NbO₉Pb₄Ta (P3c1); DFT-HSE06; calculated band gap: 3.0 eV
YPt2B2C (I4/mmm), -2% uniaxial strain along [001]; DFT-HSE06; volume: 13 Å³ per atom